Computed values

A Ga atom (bonded to 4 O; 1.99 Å from the defect) at an O vacancy (charge +2; the missing O was bonded to 1 In and 2 Ga; nearest metals Ga at 1.9 Å, Ga at 2.0 Å, In at 2.6 Å, In at 3.0 Å and Zn at 3.5 Å) in low-density a-InGaZnO4 model with ρ = 5.24 g·cm⁻³ was studied in LAK on r2SCAN geometries (remark: such values missed their lab check; a learned potential made the glass), where its quadrupole coupling C_Q of ⁷¹Ga equals 20.6 MHz.